Simulation summary

Tl2Te3 (space group C2/c), holes
functional: r²SCAN with spin–orbit coupling
remark: The undoped crystal's own electrons and holes change the coefficient by 10 μV/K or more up to 10¹⁸ per cm³ at 600 K and up to 10¹⁹ at 900 K, and the second set's often at heavier doping and lower temperature too. Those values, of which some even have their sign reversed, hang on the gap, and on giving electrons and holes the same relaxation time. r2SCAN usually makes a gap too narrow. HSE06 gives these bands a gap of 0.68 eV
Seebeck coefficient at room temperature and a carrier concentration of 1e+18 cm⁻³: 494 uV/K
Seebeck coefficient at room temperature and a carrier concentration of 1e+19 cm⁻³: 302 uV/K
Seebeck coefficient at room temperature and a carrier concentration of 1e+20 cm⁻³: 156 uV/K
Seebeck coefficient at room temperature and a carrier concentration of 1e+21 cm⁻³: 63 uV/K

SiSe2 (space group I4/mcm), electrons
functional: HSE06 with spin–orbit coupling
Seebeck coefficient at room temperature and a carrier concentration of 1e+18 cm⁻³: -418 uV/K
Seebeck coefficient at room temperature and a carrier concentration of 1e+19 cm⁻³: -227 uV/K
Seebeck coefficient at room temperature and a carrier concentration of 1e+20 cm⁻³: -76 uV/K
Seebeck coefficient at room temperature and a carrier concentration of 1e+21 cm⁻³: -58 uV/K

TiSrBaSe4 (space group P2_1/m), holes
functional: HSE06 with spin–orbit coupling
Seebeck coefficient at room temperature and a carrier concentration of 1e+18 cm⁻³: 620 uV/K
Seebeck coefficient at room temperature and a carrier concentration of 1e+19 cm⁻³: 422 uV/K
Seebeck coefficient at room temperature and a carrier concentration of 1e+20 cm⁻³: 225 uV/K
Seebeck coefficient at room temperature and a carrier concentration of 1e+21 cm⁻³: 57 uV/K

ordered Cd0.5Zn0.5S (space group I-42d), holes
functional: r²SCAN with spin–orbit coupling
Seebeck coefficient at room temperature and a carrier concentration of 1e+18 cm⁻³: 584 uV/K
Seebeck coefficient at room temperature and a carrier concentration of 1e+19 cm⁻³: 388 uV/K
Seebeck coefficient at room temperature and a carrier concentration of 1e+20 cm⁻³: 207 uV/K
Seebeck coefficient at room temperature and a carrier concentration of 1e+21 cm⁻³: 69 uV/K

barite (BaSO4), holes
functional: HSE06 with spin–orbit coupling
remark: The holes are so heavy that they may hop rather than move in bands, which the calculation assumes
Seebeck coefficient at room temperature and a carrier concentration of 1e+18 cm⁻³: 770 uV/K
Seebeck coefficient at room temperature and a carrier concentration of 1e+19 cm⁻³: 572 uV/K
Seebeck coefficient at room temperature and a carrier concentration of 1e+20 cm⁻³: 375 uV/K
Seebeck coefficient at room temperature and a carrier concentration of 1e+21 cm⁻³: 187 uV/K

YS2 (space group C2/m), electrons
functional: HSE06 with spin–orbit coupling
Seebeck coefficient at room temperature and a carrier concentration of 1e+18 cm⁻³: -418 uV/K
Seebeck coefficient at room temperature and a carrier concentration of 1e+19 cm⁻³: -226 uV/K
Seebeck coefficient at room temperature and a carrier concentration of 1e+20 cm⁻³: -79 uV/K
Seebeck coefficient at room temperature and a carrier concentration of 1e+21 cm⁻³: -49 uV/K

post-aragonite BaCO3, holes
functional: r²SCAN with spin–orbit coupling
Seebeck coefficient at room temperature and a carrier concentration of 1e+18 cm⁻³: 658 uV/K
Seebeck coefficient at room temperature and a carrier concentration of 1e+19 cm⁻³: 460 uV/K
Seebeck coefficient at room temperature and a carrier concentration of 1e+20 cm⁻³: 267 uV/K
Seebeck coefficient at room temperature and a carrier concentration of 1e+21 cm⁻³: 109 uV/K

ordered Sc0.125Ga0.875N (space group Cm), holes
functional: r²SCAN with spin–orbit coupling
Seebeck coefficient at room temperature and a carrier concentration of 1e+18 cm⁻³: 650 uV/K
Seebeck coefficient at room temperature and a carrier concentration of 1e+19 cm⁻³: 453 uV/K
Seebeck coefficient at room temperature and a carrier concentration of 1e+20 cm⁻³: 264 uV/K
Seebeck coefficient at room temperature and a carrier concentration of 1e+21 cm⁻³: 113 uV/K

Sr3PN (space group Pm-3m), electrons
functional: r²SCAN with spin–orbit coupling
remark: The undoped crystal's own electrons and holes change the coefficient by 10 μV/K or more up to 10¹⁸ per cm³ at 900 K, and the second set's often at heavier doping and lower temperature too. Those values hang on the gap, and on giving electrons and holes the same relaxation time. r2SCAN usually makes a gap too narrow. HSE06 gives these bands a gap of 1.29 eV
Seebeck coefficient at room temperature and a carrier concentration of 1e+18 cm⁻³: -430 uV/K
Seebeck coefficient at room temperature and a carrier concentration of 1e+19 cm⁻³: -237 uV/K
Seebeck coefficient at room temperature and a carrier concentration of 1e+20 cm⁻³: -83 uV/K
Seebeck coefficient at room temperature and a carrier concentration of 1e+21 cm⁻³: -23 uV/K

HgKSb (space group P6_3/mmc), electrons
functional: r²SCAN with spin–orbit coupling
remark: The undoped crystal's own electrons and holes change the coefficient by 10 μV/K or more up to 10¹⁸ per cm³ at 300 K, up to 10¹⁹ at 600 K and up to 10¹⁹ at 900 K, and the second set's often at heavier doping and lower temperature too. Those values hang on the gap, and on giving electrons and holes the same relaxation time. r2SCAN usually makes a gap too narrow. HSE06 gives these bands a gap of 0.29 eV
Seebeck coefficient at room temperature and a carrier concentration of 1e+18 cm⁻³: -264 uV/K
Seebeck coefficient at room temperature and a carrier concentration of 1e+19 cm⁻³: -155 uV/K
Seebeck coefficient at room temperature and a carrier concentration of 1e+20 cm⁻³: -47 uV/K

KLaS2 (space group R-3m), holes
functional: HSE06 with spin–orbit coupling
Seebeck coefficient at room temperature and a carrier concentration of 1e+18 cm⁻³: 552 uV/K
Seebeck coefficient at room temperature and a carrier concentration of 1e+19 cm⁻³: 359 uV/K
Seebeck coefficient at room temperature and a carrier concentration of 1e+20 cm⁻³: 202 uV/K
Seebeck coefficient at room temperature and a carrier concentration of 1e+21 cm⁻³: 134 uV/K

SnCdAsP (space group I2_12_12_1), holes
functional: r²SCAN with spin–orbit coupling
remark: The undoped crystal's own electrons and holes change the coefficient by 10 μV/K or more up to 10¹⁸ per cm³ at 600 K and up to 10¹⁹ at 900 K, and the second set's often at heavier doping and lower temperature too. Those values, of which some even have their sign reversed, hang on the gap, and on giving electrons and holes the same relaxation time. r2SCAN usually makes a gap too narrow. HSE06 gives these bands a gap of 0.75 eV
Seebeck coefficient at room temperature and a carrier concentration of 1e+18 cm⁻³: 428 uV/K
Seebeck coefficient at room temperature and a carrier concentration of 1e+19 cm⁻³: 251 uV/K
Seebeck coefficient at room temperature and a carrier concentration of 1e+20 cm⁻³: 118 uV/K
Seebeck coefficient at room temperature and a carrier concentration of 1e+21 cm⁻³: 46 uV/K

LiSrAl3N4 (space group P-1), electrons
functional: r²SCAN with spin–orbit coupling
Seebeck coefficient at room temperature and a carrier concentration of 1e+18 cm⁻³: -441 uV/K
Seebeck coefficient at room temperature and a carrier concentration of 1e+19 cm⁻³: -256 uV/K
Seebeck coefficient at room temperature and a carrier concentration of 1e+20 cm⁻³: -140 uV/K
Seebeck coefficient at room temperature and a carrier concentration of 1e+21 cm⁻³: -52 uV/K

SrSi7N10 (space group Pc), holes
functional: r²SCAN with spin–orbit coupling
Seebeck coefficient at room temperature and a carrier concentration of 1e+18 cm⁻³: 642 uV/K
Seebeck coefficient at room temperature and a carrier concentration of 1e+19 cm⁻³: 444 uV/K
Seebeck coefficient at room temperature and a carrier concentration of 1e+20 cm⁻³: 251 uV/K
Seebeck coefficient at room temperature and a carrier concentration of 1e+21 cm⁻³: 86 uV/K

ZnIn2Se2S2 (space group P1), electrons
functional: HSE06 with spin–orbit coupling
Seebeck coefficient at room temperature and a carrier concentration of 1e+18 cm⁻³: -282 uV/K
Seebeck coefficient at room temperature and a carrier concentration of 1e+19 cm⁻³: -112 uV/K
Seebeck coefficient at room temperature and a carrier concentration of 1e+20 cm⁻³: -30 uV/K

SnAu2BaS4 (space group C222_1), holes
functional: r²SCAN with spin–orbit coupling
remark: The undoped crystal's own electrons and holes change the coefficient by 10 μV/K or more up to 10¹⁸ per cm³ at 900 K, and the second set's often at heavier doping and lower temperature too. Those values hang on the gap, and on giving electrons and holes the same relaxation time. r2SCAN usually makes a gap too narrow. HSE06 gives these bands a gap of 1.40 eV
Seebeck coefficient at room temperature and a carrier concentration of 1e+18 cm⁻³: 417 uV/K
Seebeck coefficient at room temperature and a carrier concentration of 1e+19 cm⁻³: 225 uV/K
Seebeck coefficient at room temperature and a carrier concentration of 1e+20 cm⁻³: 76 uV/K
Seebeck coefficient at room temperature and a carrier concentration of 1e+21 cm⁻³: 13 uV/K

ilmenite-type LiAsO3, electrons
functional: r²SCAN with spin–orbit coupling
Seebeck coefficient at room temperature and a carrier concentration of 1e+18 cm⁻³: -419 uV/K
Seebeck coefficient at room temperature and a carrier concentration of 1e+19 cm⁻³: -227 uV/K
Seebeck coefficient at room temperature and a carrier concentration of 1e+20 cm⁻³: -77 uV/K

Ag2CaBaP2 (space group P-3m1), holes
functional: HSE06 with spin–orbit coupling
Seebeck coefficient at room temperature and a carrier concentration of 1e+18 cm⁻³: 376 uV/K
Seebeck coefficient at room temperature and a carrier concentration of 1e+19 cm⁻³: 191 uV/K
Seebeck coefficient at room temperature and a carrier concentration of 1e+20 cm⁻³: 58 uV/K

ZnSr2AsP (space group Cmc2_1), electrons
functional: HSE06 with spin–orbit coupling
Seebeck coefficient at room temperature and a carrier concentration of 1e+18 cm⁻³: -317 uV/K
Seebeck coefficient at room temperature and a carrier concentration of 1e+19 cm⁻³: -166 uV/K
Seebeck coefficient at room temperature and a carrier concentration of 1e+20 cm⁻³: -76 uV/K
Seebeck coefficient at room temperature and a carrier concentration of 1e+21 cm⁻³: -35 uV/K

AlBiAsO6 (space group P-31c), electrons
functional: HSE06 with spin–orbit coupling
Seebeck coefficient at room temperature and a carrier concentration of 1e+18 cm⁻³: 4 uV/K
Seebeck coefficient at room temperature and a carrier concentration of 1e+19 cm⁻³: 4 uV/K
Seebeck coefficient at room temperature and a carrier concentration of 1e+20 cm⁻³: -1 uV/K
Seebeck coefficient at room temperature and a carrier concentration of 1e+21 cm⁻³: -33 uV/K

Bi2Ca2O2Se3 (space group C2/m), holes
functional: HSE06 with spin–orbit coupling
Seebeck coefficient at room temperature and a carrier concentration of 1e+18 cm⁻³: 375 uV/K
Seebeck coefficient at room temperature and a carrier concentration of 1e+19 cm⁻³: 189 uV/K
Seebeck coefficient at room temperature and a carrier concentration of 1e+20 cm⁻³: 77 uV/K
Seebeck coefficient at room temperature and a carrier concentration of 1e+21 cm⁻³: 28 uV/K

IrBiCa2O8 (space group Cmmm), electrons
functional: r²SCAN with spin–orbit coupling
remark: The undoped crystal's own electrons and holes change the coefficient by 10 μV/K or more up to 10¹⁸ per cm³ at 300 K, up to 10²⁰ at 600 K and up to 10²¹ at 900 K, and the second set's often at heavier doping and lower temperature too. Those values, of which some even have their sign reversed, hang on the gap, and on giving electrons and holes the same relaxation time. r2SCAN usually makes a gap too narrow. HSE06 gives these bands a gap of 1.25 eV
Seebeck coefficient at room temperature and a carrier concentration of 1e+18 cm⁻³: -725 uV/K
Seebeck coefficient at room temperature and a carrier concentration of 1e+19 cm⁻³: -541 uV/K
Seebeck coefficient at room temperature and a carrier concentration of 1e+20 cm⁻³: -346 uV/K
Seebeck coefficient at room temperature and a carrier concentration of 1e+21 cm⁻³: -164 uV/K

Ge2SiO6 (space group C2/c), electrons
functional: r²SCAN with spin–orbit coupling
Seebeck coefficient at room temperature and a carrier concentration of 1e+18 cm⁻³: -404 uV/K
Seebeck coefficient at room temperature and a carrier concentration of 1e+19 cm⁻³: -213 uV/K
Seebeck coefficient at room temperature and a carrier concentration of 1e+20 cm⁻³: -69 uV/K

CuBi2AgO2Se2 (space group P-4m2), electrons
functional: HSE06 with spin–orbit coupling
Seebeck coefficient at room temperature and a carrier concentration of 1e+18 cm⁻³: -312 uV/K
Seebeck coefficient at room temperature and a carrier concentration of 1e+19 cm⁻³: -142 uV/K
Seebeck coefficient at room temperature and a carrier concentration of 1e+20 cm⁻³: -62 uV/K

ordered In1.75Ga0.25O3 (space group C2/c), electrons
functional: r²SCAN with spin–orbit coupling
Seebeck coefficient at room temperature and a carrier concentration of 1e+18 cm⁻³: -293 uV/K
Seebeck coefficient at room temperature and a carrier concentration of 1e+19 cm⁻³: -120 uV/K
Seebeck coefficient at room temperature and a carrier concentration of 1e+20 cm⁻³: -31 uV/K

Ba2InGaS5 (space group Cmc21), electrons
functional: r²SCAN with spin–orbit coupling
Seebeck coefficient at room temperature and a carrier concentration of 1e+18 cm⁻³: -516 uV/K
Seebeck coefficient at room temperature and a carrier concentration of 1e+19 cm⁻³: -319 uV/K
Seebeck coefficient at room temperature and a carrier concentration of 1e+20 cm⁻³: -132 uV/K
Seebeck coefficient at room temperature and a carrier concentration of 1e+21 cm⁻³: -24 uV/K

SnCuYS3 (space group P2_1/m), electrons
functional: r²SCAN with spin–orbit coupling
Seebeck coefficient at room temperature and a carrier concentration of 1e+18 cm⁻³: -526 uV/K
Seebeck coefficient at room temperature and a carrier concentration of 1e+19 cm⁻³: -331 uV/K
Seebeck coefficient at room temperature and a carrier concentration of 1e+20 cm⁻³: -160 uV/K
Seebeck coefficient at room temperature and a carrier concentration of 1e+21 cm⁻³: -45 uV/K

SnZnO3 (space group R-3c), holes
functional: r²SCAN with spin–orbit coupling
Seebeck coefficient at room temperature and a carrier concentration of 1e+18 cm⁻³: 703 uV/K
Seebeck coefficient at room temperature and a carrier concentration of 1e+19 cm⁻³: 505 uV/K
Seebeck coefficient at room temperature and a carrier concentration of 1e+20 cm⁻³: 311 uV/K
Seebeck coefficient at room temperature and a carrier concentration of 1e+21 cm⁻³: 135 uV/K

ordered Mg0.5Cd0.5Te (space group P-4m2), electrons
functional: HSE06 with spin–orbit coupling
Seebeck coefficient at room temperature and a carrier concentration of 1e+18 cm⁻³: -255 uV/K
Seebeck coefficient at room temperature and a carrier concentration of 1e+19 cm⁻³: -95 uV/K
Seebeck coefficient at room temperature and a carrier concentration of 1e+20 cm⁻³: -25 uV/K

VAgBaS4 (space group P2_1/m), holes
functional: r²SCAN with spin–orbit coupling
remark: The undoped crystal's own electrons and holes change the coefficient by 10 μV/K or more up to 10¹⁸ per cm³ at 900 K, and the second set's often at heavier doping and lower temperature too. Those values hang on the gap, and on giving electrons and holes the same relaxation time. r2SCAN usually makes a gap too narrow. HSE06 gives these bands a gap of 1.83 eV
Seebeck coefficient at room temperature and a carrier concentration of 1e+18 cm⁻³: 606 uV/K
Seebeck coefficient at room temperature and a carrier concentration of 1e+19 cm⁻³: 409 uV/K
Seebeck coefficient at room temperature and a carrier concentration of 1e+20 cm⁻³: 220 uV/K
Seebeck coefficient at room temperature and a carrier concentration of 1e+21 cm⁻³: 77 uV/K

MoYB4 (space group Pbam), electrons
functional: r²SCAN with spin–orbit coupling
remark: The undoped crystal's own electrons and holes change the coefficient by 10 μV/K or more up to 10¹⁸ per cm³ at 300 K, up to 10¹⁹ at 600 K and up to 10²⁰ at 900 K, and the second set's often at heavier doping and lower temperature too. Those values hang on the gap, and on giving electrons and holes the same relaxation time. r2SCAN usually makes a gap too narrow. HSE06 gives these bands a gap of 0.54 eV
Seebeck coefficient at room temperature and a carrier concentration of 1e+18 cm⁻³: -574 uV/K
Seebeck coefficient at room temperature and a carrier concentration of 1e+19 cm⁻³: -398 uV/K
Seebeck coefficient at room temperature and a carrier concentration of 1e+20 cm⁻³: -218 uV/K
Seebeck coefficient at room temperature and a carrier concentration of 1e+21 cm⁻³: -82 uV/K

SbAsO4 (space group P2_1/m), holes
functional: HSE06 with spin–orbit coupling
Seebeck coefficient at room temperature and a carrier concentration of 1e+18 cm⁻³: 630 uV/K
Seebeck coefficient at room temperature and a carrier concentration of 1e+19 cm⁻³: 432 uV/K
Seebeck coefficient at room temperature and a carrier concentration of 1e+20 cm⁻³: 244 uV/K
Seebeck coefficient at room temperature and a carrier concentration of 1e+21 cm⁻³: 92 uV/K